DFT results

compound & system & theory & remark & minimum principal value of the onsite force-constant tensor Φii of the carbon atom [eV/Å²] & on-site force constant of C along the intermediate principal axis [eV/Å²] & C self-force constant along the stiffest principal axis [eV/Å²] \\
\hline
w-InN & C_N center, neutral, 1 unpaired electron & HSE06 & rough, as its electronic state depends on the k-points; one k-point may split these falsely by several percent & 8.5 & 12.1 & 14.3 \\